Calculated properties

La4P4SeS3 in Pmn21 was studied in HSE06, where its energy of mixing from LaPS and LaPSe in the Pnma structure equals 4.081 meV/atom.